HSE06 gives the In_Ga–Li_Ga complex in GaN (charge -1, spin 1/2, about Cs symmetry, nucleus: Ga with 4 N at 1.93 to 1.96 Å, 1.94 Å from the atom with the most spin, mean of 2 alike) a ⁶⁹Ga quadrupole coupling constant of 15.5 MHz, a η of 0.32, a N↑ − N↓ in the atom's Voronoi cell of -0.005 electrons, a spin-up minus spin-down s occupation in the atom's PAW sphere of -0.005 electrons, a Np↑ − Np↓ in the atom's PAW sphere of -0.010 electrons and an atomic d spin population ρd (PAW sphere) of 0.008 electrons. LAK on r2SCAN geometries gives an O atom (bonded to 2 In and 1 Ga; 2.86 Å from the defect) at an O vacancy (charge +2; the missing O was bonded to 2 In and 1 Ga; nearest metals In at 2.1 Å, In at 2.7 Å, Ga at 3.0 Å, Ga at 3.0 Å and Ga at 3.2 Å) in amorphous In-Ga-O with In:Ga = 1:1 (remark: such values missed their lab check; a learned potential made the glass; includes a lasting rearrangement of the glass) a ¹⁷O quadrupole coupling C_Q (eQV_zz/h) of 5.37 MHz. optB88-vdW//rev-vdW-DF2 predicts that atomic hydrogen on the (211) surface of iridium precovered with 2.2 ethylcyclopentadienyl groups per square nanometer (1.82 nm² cell) (remark: the same calculation in rev-vdW-DF2 missed its lab check on clean surfaces; the clean surface's cell may differ in width) has a ΔE_ads relative to the clean surface (positive = weaker adsorption) of 0.11 eV. HSE06 ΔSCF on r2SCAN geometries predicts that Ga on Al's site next to Y on Al's site in alpha-Al2O3 (R-3c) (charge -2, atom: Y with 6 O at 2.15 to 2.21 Å and 1 Ga at 2.60 Å, part of the defect) (remark: such values missed their lab check, which had only other elements) has an Y 3d core-level binding energy shift relative to substitutional Y on the Al site in charge state 0 of -2.86 eV. binary-encounter-Bethe (BEB) theory on G0W0 levels//ωB97X-D3(BJ) gives gaseous SiCl2(C2H4) (name: dichloro(ethylene)silicon) (remark: this method missed its lab check) a peak total electron-impact ionisation cross-section of 15.3 Å². HSE06-D3(BJ)//r2SCAN+rVV10 with a CCSD(T) cluster correction predicts that the etch step (*O)SiF3 + F(g) → *O• + SiF4(g) (F• breaking the last Si-O back bond, from the Si side; once the site has reacted with 1 HF) on α-quartz SiO2(0001) with 9.7 F per nm² (1.44 nm² cell) (remark: this method missed its lab check on barriers; semilocal DFT tends to lower or remove radicals' barriers) has a forward activation barrier starting from the adsorbed reactant of 0.72 eV, an ETS − E_separated reactants of 0.76 eV, an ETS − E_products(ads) of 1.58 eV and an overall barrier including desorption (largest rise from any state to a later one) of 0.76 eV. harmonic transition-state theory on rev-vdW-DF2 predicts that the surface reaction CH₃CH₂I* → CH₂CH₂I* + H* over Mo(110) in the presence of 2.3 adsorbed acac groups per nm² (1.75 nm² cell, acac: acetylacetonate) (remark: this method missed its lab check on clean surfaces' barriers; the layer has a lower arrangement that the search missed; the path may rise further; only an estimate, as no saddle converged; may be too fast, as any rise to the separated fragments isn't counted; a reactant or product has no intact minimum; further bonds break past the saddle) has a decadic logarithm of the forward rate coefficient in s⁻¹ at 200 °C of 9.3, a decadic logarithm of the forward rate coefficient in s⁻¹ at 300 °C of 9.7 and a decadic logarithm of the forward rate coefficient in s⁻¹ at 400 °C of 9.9. ωB97X-D3(BJ) predicts that the reactant complex of the gas-phase protolysis TaH2Cp2I + HI → TaHCp2I2 + H2 (singlet) has an interatomic distance for the H-H bond made in the reaction of 2.50 Å and a Mayer bond index for the H-H bond formed by the reaction of 0.00. r2SCAN+rVV10//rev-vdW-DF2 gives the reaction Hf(CH3O)(MeCp)2(CH3)* → Hf(CH3O)(MeCp)2* + CH3* on Hf/N-terminated HfN(100) (remark: the same calculation in rev-vdW-DF2 missed its lab check; DFT didn't follow the whole path) an activation energy from the adsorbed reactant of 0.76 eV and an energy of the activated complex relative to the reactant in the gas phase of -2.09 eV. PBEsol gives In at the Σ13 (31-40)[0001] STGB in hcp Ru (one solute atom per 0.83 nm²) (remark: only its sign in r2SCAN was checked against measurements) a Rice-Wang ΔW_sep per solute, most favorable free-surface site on either side of the fracture (< 0 embrittling) of -1.69 eV. ωB97M-V//ωB97X-D3(BJ) gives the ligand redistribution HfI₄(g) + SiCl₄(g) → HfClI₃(g) + SiCl₃I(g) (remark: not checked against measurements) an enthalpic barrier at 298 K from infinitely separated reactants along the singlet reaction path of 104.6 kJ mol⁻¹. ωB97M-V//ωB97X-D3(BJ) gives the gas-phase oxygen transfer Rh(EtCp) + N2O → RhO(EtCp) + N2 (remark: this method missed its lab check on transition metals' reaction enthalpies) an enthalpy of reaction at 298 K of -261.1 kJ mol⁻¹, a reaction Gibbs energy ΔrG at 100 °C and 1 bar of -253.4 kJ mol⁻¹, a reaction Gibbs energy ΔrG at 200 °C and 1 bar of -251.1 kJ mol⁻¹, a reaction Gibbs energy ΔrG at 300 °C and 1 bar of -248.8 kJ mol⁻¹ and a reaction Gibbs energy ΔrG at 400 °C and 1 bar of -246.4 kJ mol⁻¹. HSE06 gives the Sn_In–W_In complex in InGaZnO₄ (P2/m) (with its cations ordered, on the In site with 6 O neighbours at a mean 2.19 Å and the In site with 6 O neighbours at a mean 2.19 Å, net spin 1 μB at charge +3 and 2 μB at charge +2, in a metastable form at charge +3) (remark: the pair isn't bound at some charges; such barriers missed their lab check, and real ones can be far lower) a classical electron capture barrier at charge +3 from the configuration coordinate diagram of 0.01 eV, a Marcus barrier for conduction-band electron capture by the +3 charge state of 0.01 eV and a Marcus barrier height for hole trapping at the defect with charge +2 of 0.40 eV. LAK on r2SCAN geometries predicts that BAs (F-43m) with 6.25% of the B atoms replaced by Cd (2.3×10²¹ cm⁻³) (periodic array of neutral dopants, at the undoped r2SCAN lattice, no spin-orbit coupling) (remark: not checked against measurements; its carriers are neither clearly free nor bound; the valence band edge is ill-defined) has a ΔE on doping of the lowest split VBM level of -1.111 eV, a spectral weight of the lowest sublevel of the split valence band edge of 28 %, a doping-induced shift of the second-lowest sublevel of the split valence band edge of 0.624 eV and a share of the valence-band-edge spectral weight in the second-lowest split level of 65 %. ωB97M-V/SMD//B3LYP-D4 with no outer waters predicts that the aqueous conversion of [Ti(C6H5O3)(OH)(H2O)3]²⁺ (distorted octahedral, singlet, ligand bound by 1 carbonyl O and 1 phenolic O) to [TiO(C6H6O3)(H2O)4]²⁺ (octahedral, singlet, ligand bound by 1 phenolic O, protonated at carbonyl O) (balanced by liquid water; ligand, in any protonation state: maltolate) (remark: not checked against measurements) has a standard Gibbs energy difference (products − reactants) at 25 °C of 9.4 kJ mol⁻¹. ωB97M-V/SMD//B3LYP-D4 predicts that the aqueous cleavage of the Si-Si bond of SiH2(SiH3)-SiH3 (a cluster model of silicon) by F⁻ (2 further explicit waters, etchant at 1 mol/L, associative path) (remark: this method missed its lab check) has a Gibbs free energy of the reactant complex relative to the separated reactants at 25 °C of 27.0 kJ mol⁻¹, a G(TS1) − G(separated reactants) for Si–F formation at 25 °C of 47.7 kJ mol⁻¹, a relative Gibbs energy of intermediate 1 (adduct, 25 °C, separated reactants = 0) of 39.2 kJ mol⁻¹, a ΔG(IM2) relative to isolated reactants (bond cleaved, new group on central atom, T = 25 °C) of 75.0 kJ mol⁻¹, a ΔG(TS3) vs. separated reactants (Si–O formation, H transfer, 25 °C) of 79.2 kJ mol⁻¹ and a ΔGPC relative to isolated reactants (T = 25 °C) of -44.2 kJ mol⁻¹. rev-vdW-DF2 predicts that cyclo[CH2CH2CH2CHCH] adsorbed on Al-terminated NiAl(100) (remark: this method missed its lab check) has a ΔE_ads (negative for stable adsorption) of -1.81 eV and an E_f (vs. CH₄(g), H₂(g)) of 3.00 eV. PBEsol on r2SCAN geometries gives Cr diffusion via vacancies in NbC (Fm-3m) (on Nb's site, paired with a vacancy of Nb) (remark: not checked against measurements; the ideal crystal is unstable in this method; activation energies built on it missed their lab check) an activation energy for migration in three dimensions of 4.59 eV and an energy of the highest solute–vacancy exchange transition state above the lowest-energy solute–vacancy pair of 3.17 eV. harmonic transition-state theory on optB88-vdW//rev-vdW-DF2 predicts that the NiCl₂* + Si* → NiCl* + SiCl* step on the (111) surface of Ni (remark: the same calculation in rev-vdW-DF2 missed its lab check on barriers; the saddle is only one stage's, and another may be higher; DFT didn't follow the whole path) has a log10 of the reverse reaction rate per site in s⁻¹ at unit coverages and 300 °C of 11.7. r2SCAN predicts that aluminum-site bismuth in ruthenium aluminide (No. 221) (element-rich limits at μ_i = μ_i(pure element) or where a vacancy formation energy reaches zero, other compounds neglected) (remark: not checked against measurements) has a defect formation energy of dissolved Bi, Ru-rich chemical potentials, bulk Bi reference of 1.58 eV and a defect formation energy of dissolved Bi, Al-rich chemical potentials, bulk Bi reference of 3.01 eV. r2SCAN-D4//ωB97X-D3(BJ) gives the vapor-phase abstraction reaction of B(CH₃)₃ with oxygen atoms producing B(CH₂)(CH₃)₂ and OH (remark: the same calculation in ωB97M-V missed its lab check on activation energies) a TS enthalpy relative to isolated reactants (triplet surface, T = 298 K) of -25.6 kJ mol⁻¹. harmonic transition-state theory on optB88-vdW//rev-vdW-DF2 predicts that the reaction Co(PF3)2* → Co(PF3)* + PF3* on Co/Si-terminated CoSi2(110) (remark: the same calculation in rev-vdW-DF2 missed its lab check on barriers) has a decadic logarithm of the forward rate coefficient in s⁻¹ at 200 °C of 8.3, a decadic logarithm of the forward rate coefficient in s⁻¹ at 300 °C of 9.1, a decadic logarithm of the forward rate coefficient in s⁻¹ at 400 °C of 9.7 and a log10 of the reverse reaction rate per site in s⁻¹ at unit coverages and 300 °C of -4.1. HISS gives the C_Si–C_Si complex in β-Si₃N₄ (P6₃/m) (net spin 1 μB at charge +1 and 0 μB at charge 0, in a metastable form at charge 0) (remark: the pair isn't bound at some charges; such barriers missed their lab check, and real ones can be far lower) a hole capture barrier Eb (classical, CCD, initial charge state q = 0) of 0.26 eV and a Marcus barrier height for hole trapping at the defect with charge 0 of 0.21 eV. r2SCAN gives C_Ga at the Ga core of the Lomer edge dislocation in GaAs (F-43m) (Burgers vector 1/2⟨110⟩, line along ⟨110⟩, glide plane (001), core structure: 5/7 ring, one defect per 16.0 Å of line) (remark: the crystal between the cell's cores is strongly sheared) a dNN(C), bulk, q = +1 of 2.11 Å and a Löwdin partial charge of C in the bulk for the +1 charge state of -0.46 e.